Task: estimate the HSE06 result for Ti6InGa (P-6m2).
Answer: lowest optical phonon at the zone centre (negative if imaginary) 115.8 cm⁻¹

Task: estimate the HSE06 result for pseudobrookite-type Ga2TiO5 (remark: doubtful: it includes the strain energy of another functional's geometry).
Answer: formation energy -2.4 eV per atom

Task: estimate the PBEsol result for palmierite-type Ba3P2O8 (shear strain of +4.5% between the [1-100] and [11-20] directions).
Answer: energy relative to the unstrained cell 2.965 meV/atom and shear stress 1.472 GPa

Task: estimate the HSE06 result for hcp ruthenium metal (under uniaxial strain of +3% in the [0001] direction, other dimensions fixed) (remark: doubtful).
Answer: energy relative to the unstrained cell 26.10 meV/atom